Calculations on rhombohedral Cr2CP2 [R-3m] with r²SCAN+D3(BJ) yield an energy of formation of -0.03 eV/atom. Calculations on rhombohedral Ti2Pt2GePb [R3m] with LDA yield a volume of 18.4 Å³/atom. With r²SCAN+D3(BJ)-ATM, we obtain for monoclinic Na2Li2SnO4 [C2/m] a mean electronic relative permittivity of 2.953 and a long-wavelength refractive index (mean over directions) of 1.718. With LDA, we obtain for monoclinic Zn2P [C2/m] a volume of 14.5 Å³/atom.